Simulation summary

- bare TiN(100), surface Ti atom (bonded to 5 N, and to Cl of the adsorbate; level with the adsorbate-free surface's top heavy atom; one of 4 alike) beside intact adsorbed ZrCl4, coverage 0.86 per nm²: RPBE ΔSCF on r2SCAN+rVV10 geometries (remark: its lab check passed, but had no case like this) titanium 2p3/2 core-electron binding energy shift (ΔCEBE) from the same level in the substrate 0.07 eV